{"formula": "BaNiO3", "sg": "P63mc", "case": "Hf substituting for Ba, 1 in 6", "xc": "PBEsol", "cell parameter a [angstrom]": 5.540, "unit-cell edge length c [angstrom]": 4.861, "average distance from the dopant site to its 18 nearest neighbors [angstrom]": 3.002, "relative change in mean atomic volume [%]": -0.265}
{"formula": "D019 WIr3", "sg": "P6_3/mmc, no. 194", "case": "As(W), site fraction 1/6", "xc": "r²SCAN", "cell parameter a [angstrom]": 5.514, "unit-cell edge length c [angstrom]": 4.425, "average distance from the dopant site to its 12 nearest neighbors [angstrom]": 2.773, "relative change in mean atomic volume [%]": 0.255}
{"formula": "RbScO2", "sg": "I-42d, no. 122", "case": "Ti(Sc), site fraction 1/8", "xc": "r²SCAN", "cell parameter a [angstrom]": 6.014, "unit-cell edge length c [angstrom]": 8.287, "average distance from the dopant site to its 4 nearest neighbors [angstrom]": 1.912, "relative change in mean atomic volume [%]": -1.472}
{"formula": "Mg5PtZn4", "sg": "P4/mmm, no. 123", "case": "Al(Mg) (next to 6 Mg and 8 Zn), site fraction 1/20", "xc": "r²SCAN", "remark": "doubtful: the k-mesh, or the interpolation on it, may be too coarse", "cell parameter a [angstrom]": 3.225, "unit-cell edge length c [angstrom]": 16.22}